DFT results

Ge_Si at the Y3Si5(0001)/Si(111) interface, 2D concentration of 1.3×10¹⁴ atoms per cm² / HSE (remark: an idealized interface; the same calculation in r2SCAN failed its lab check) / relative energy when substituting for Si in the bulk-like region of Si (main interface site = 0): 0.14 eV / energy change on moving the impurity from the main interface site to a substitutional site in the third atomic layer of Si: 0.16 eV / relative energy when substituting for Si in the first Si atomic layer (main interface site = 0): 0.00 eV / energy difference ΔE (Si site in the 2nd Y3Si5 atomic plane minus main interfacial site): 0.00 eV / energy for Si-site substitution in the Y3Si5 interior with respect to the main interfacial site: -0.01 eV
I4/mmm In(101) on Pn-3m Cu2O(111) / r²SCAN+rVV10 with HSE06 band edges (remark: this method failed a lab check: a barrier's change between two metals on one substrate) / n-type barrier height: 0.58 eV / p-type barrier height: 1.38 eV
amorphous Hf0.5Si0.5O1.22N0.52/Si insulator-semiconductor interface / r²SCAN (remark: a learned potential made the glass; this method failed its lab check) / insulator density: 6.018 g/cm3 / electronic dielectric constant of the gate insulator: 3.731
MgB4(101) [Pnma]/Ba5Sb4(001) [Cmce] / r²SCAN+rVV10 / work per unit area to separate the interface into two free surfaces: 1.26 J/m2 / shortest interatomic distance across the interface: 2.38 Å / interfacial dipole shift: 0.91 eV
VGe2 contact on c-BN(110) / r²SCAN with HSE06 band edges (remark: this method failed its lab check) / n-type barrier height: 2.83 eV / p-type barrier height: 2.95 eV
Ta(110) [Im-3m]/LaAlO3(110) [Pm-3m] / r²SCAN+rVV10 / shortest interatomic distance across the interface: 2.15 Å / interfacial dipole shift: 1.99 eV
amorphous BaO/GaP insulator-semiconductor interface / dielectric-dependent PBE0 (remark: a learned potential made the glass; this method failed its lab check) / calculated insulator band gap: 3.696 eV
ErPt3 contact on GaN(10-10) / r²SCAN / interfacial energy σ: 1.28 J/m2
MgTe(10-10) [P63mc] deposited on Cu2ZnSiS4(010) [Pmn21] / r²SCAN+rVV10 with HSE06 band edges / ΔEv (MgTe relative to Cu2ZnSiS4): 0.15 eV / ΔEc (MgTe relative to Cu2ZnSiS4): 0.56 eV
P4/nmm LaOBr(001) on P-1 Nb2Se9(001) / r²SCAN+rVV10 / work per unit area to separate the interface into two free surfaces: 0.12 J/m2 / shortest interatomic distance across the interface: 3.37 Å / interfacial dipole shift: 0.27 eV
Ru3Sr/amorphous Al2O3 / r²SCAN (remark: a learned potential made the glass; this method failed a lab check: effective work function on HfO₂) / EWF: 3.308 eV
FeNi3 on Ge(001) / r²SCAN / interfacial energy σ: 1.05 J/m2
largely disordered Ni3La/amorphous ZrO2, with 7 interfacial O atoms per nm² / r²SCAN (remark: a learned potential made the glass; this method failed its lab check) / EWF: 3.875 eV
amorphous Si0.9Ba0.1O1.9/InAlAs2 insulator-semiconductor interface / r²SCAN with hybrid band edges (remark: a learned potential made the glass; this method failed its lab check) / CBO (Si0.9Ba0.1O1.9 minus InAlAs2): 3.029 eV / VBO (barrier for holes from InAlAs2 into Si0.9Ba0.1O1.9): 3.888 eV
NbIr3(110) [Pm-3m]/Co2FeAl(110) [Fm-3m] / r²SCAN+rVV10 / work per unit area to separate the interface into two free surfaces: 5.25 J/m2 / shortest interatomic distance across the interface: 2.48 Å / junction contact potential: -0.27 eV
Mo3Hf/amorphous ZrO2 / r²SCAN with HSE06 band edges (remark: a learned potential made the glass; doubtful) / p-type barrier height: 3.987 eV
crystalline Ti3Re/amorphous ZrO2 / r²SCAN (remark: a learned potential made the glass; this method failed its lab check) / EWF: 3.645 eV
FeB4 contact on ZnO(000-1) / r²SCAN / interfacial energy σ: 1.93 J/m2
LaOCl(001) [P4/nmm]/Ru(10-10) [P63/mmc] / r²SCAN+rVV10 (remark: an idealized interface; this method failed its lab check) / ion-clamped inverse interfacial capacitance Ci⁻¹: -1.3 m²/F / clamped-ion EOT penalty: -0.5 Å
K2Se(110) [Fm-3m] deposited on Bi2Al4O9(001) [Pbam] / r²SCAN+rVV10 with HSE06 band edges / ΔEv (K2Se relative to Bi2Al4O9): 1.06 eV / ΔEc (K2Se relative to Bi2Al4O9): 0.17 eV
LiTl(110) [Pm-3m]/ZrSiO4(110) [I41/amd] / r²SCAN+rVV10 / shortest interatomic distance across the interface: 1.77 Å / interfacial dipole shift: -0.66 eV
Ta2Si contact on Si(001), with segregated Ir / r²SCAN with HSE06 band edges (remark: this method failed its lab check) / n-type barrier height: 0.60 eV / p-type barrier height: 0.51 eV
CdTa on amorphous ZrO2 / r²SCAN (remark: a learned potential made the glass; this method failed a lab check: effective work function on HfO₂) / EWF: 3.842 eV
junction between In0.5625Ga0.4375As0.875P0.125 and InP0.6875As0.3125 (substrate: GaAs0.4375Sb0.5625(110)) / HSE06 + SOC / ΔEc (InP0.6875As0.3125 relative to In0.5625Ga0.4375As0.875P0.125): 0.174 eV / ΔEv (In0.5625Ga0.4375As0.875P0.125 relative to InP0.6875As0.3125): 0.214 eV / calculated band gap Eg of In0.5625Ga0.4375As0.875P0.125: 0.645 eV / calculated band gap Eg of InP0.6875As0.3125: 1.032 eV
junction between β-Al1.25In0.5Ga0.25O3 and β-Ga1.75In0.25O3 (substrate: β-Ga1.75In0.25O3(−201)) / a dielectric-dependent hybrid + SOC / ΔEc (β-Ga1.75In0.25O3 relative to β-Al1.25In0.5Ga0.25O3): -0.688 eV / calculated band gap Eg of β-Al1.25In0.5Ga0.25O3: 5.560 eV / calculated band gap Eg of β-Ga1.75In0.25O3: 4.757 eV
YAg(110) [Pm-3m]/GeO2(110) [P42/mnm] / r²SCAN+rVV10 (remark: this method failed a lab check: work of separation) / work per unit area to separate the interface into two free surfaces: 2.64 J/m2
junction between LaLu0.75Al0.25O3 and La0.5Bi0.5Ga0.5Y0.5O3 (substrate: PbZr0.5Sn0.5O3(001)) / a dielectric-dependent hybrid + SOC / ΔEv (LaLu0.75Al0.25O3 relative to La0.5Bi0.5Ga0.5Y0.5O3): -0.222 eV / calculated band gap Eg of LaLu0.75Al0.25O3: 6.353 eV / calculated band gap Eg of La0.5Bi0.5Ga0.5Y0.5O3: 3.918 eV
CdS(100) [F-43m] deposited on CdSnP2(100) [I-42d], lattice match 2 / r²SCAN+rVV10 with HSE06 band edges (remark: not checked against measurements) / ΔEv (CdS relative to CdSnP2): -0.68 eV / ΔEc (CdS relative to CdSnP2): 0.23 eV
crystalline Mo/amorphous HfO2, with 2 interfacial O atoms per nm² / r²SCAN (remark: a learned potential made the glass) / vacuum work function of the separated metal slab: 4.983 eV / unrelaxed interfacial separation energy per unit area: 2.638 J/m2
RbBr(110) [Fm-3m] deposited on Cu2SiSe3(010) [Cc] / r²SCAN+rVV10 with HSE06 band edges / ΔEv (RbBr relative to Cu2SiSe3): -1.87 eV / ΔEc (RbBr relative to Cu2SiSe3): 2.08 eV
W3Hf/amorphous Al2O3 / r²SCAN (remark: a learned potential made the glass) / vacuum work function of the separated metal slab: 3.643 eV / unrelaxed interfacial separation energy per unit area: 2.764 J/m2
Nb3Au contact on SiGe(001) / r²SCAN / interfacial energy σ: 0.50 J/m2